Calculated properties

Calculations on missing oxygen atom in amorphous In-Ga-Zn oxide with In, Ga and Zn in the atomic ratio 4:2:3 (over 23 sampled electron-trap-capable sites, E$_C$ − E$_F$ = 0 eV) with HISS (remark: a learned potential made the glass; not checked against measurements) yield a percentage of sites with q = +2 as the lowest-energy charge state of 48 %. Calculations on an O vacancy in amorphous In-Sn oxide (In:Sn = 5:1) (15 sampled sites that can trap electrons, Fermi level at the conduction band minimum) with HSE06 (relaxed in HSE06) (remark: a learned potential made the glass; not checked against measurements) yield a percentage of sites with q = +2 as the lowest-energy charge state of 100 %. Calculations on oxygen vacancy in amorphous indium–germanium oxide (In:Ge atomic ratio 5:1) (over 23 sampled electron-trap-capable sites, E$_C$ − E$_F$ = 0 eV) with r2SCAN (remark: a learned potential made the glass; not checked against measurements) yield a percentage of sites with q = +2 as the lowest-energy charge state of 96 % and a percentage of sites with q = 0 as the lowest-energy charge state of 4 %. Calculations on oxygen vacancy in amorphous tin–zinc oxide (Sn:Zn atomic ratio 2:1) (over 12 sampled electron-trap-capable sites, E$_C$ − E$_F$ = 0 eV) with HSE06 (remark: a learned potential made the glass; not checked against measurements) yield a percentage of sites with q = +2 as the lowest-energy charge state of 92 % and a percentage of sites with q = 0 as the lowest-energy charge state of 8 %. With HSE06 (relaxed in HSE06), we obtain for oxygen vacancy in amorphous indium–niobium oxide (In:Nb atomic ratio 5:1) (over 8 sampled electron-trap-capable sites, E$_C$ − E$_F$ = 0 eV) (remark: a learned potential made the glass; not checked against measurements; single trapped electrons weren't searched, and may be lower in hybrids) a percentage of sites with q = +2 as the lowest-energy charge state of 62 % and a percentage of sites with q = 0 as the lowest-energy charge state of 38 %.